Calculated properties

r2SCAN+rVV10 run on Cl-passivated Si(001)-(2×1) with rebonded SB step edges, reaction Ge2H6(g) + Cl* → GeH3* + GeH3Cl(g) (exchange with a surface group; the two bonds swap partners) at a surface Si atom that is rebonded to a step, 4.73 nm² simulation cell (remark: other bonds change too; the product isn't quite the equation's) finished: ZPE contribution to the overall reaction energy, with reactants and products both at infinite separation = -0.04 eV
r2SCAN+rVV10 run on otherwise clean Si(001)-2×1, with its top layer of Ge, reaction CH(CH3)2* → H* + C3H6(g) (β-hydride elimination; the group's β H atom goes to a surface Ge atom that is two bonds from its site) at the two atoms of one dimer (Ge-CH(CH3)2 and Ge-H), 2.36 nm² cell (remark: a state with two lone dangling bonds may have a lower, spin-polarized form) finished: zero-point correction to the reaction energy (to the separated products) = -0.15 eV